Q: What does HISS give for Si at the Hf position neighboring Nb at the Hf position in monoclinic HfO2 [P21/c] (net spin 1 μB at charge -2 and 2 μB at charge -3) (remark: may be a broken-symmetry spin state; the pair isn't bound at some charges; such barriers missed their lab check, and real ones can be far lower)?
A: The classical electron-capture energy barrier from the crossing of the configuration-coordinate curves, initial charge -2 is 0.10 eV and the nonradiative electron capture barrier in the Marcus approximation, charge state -2 before capture is 0.10 eV.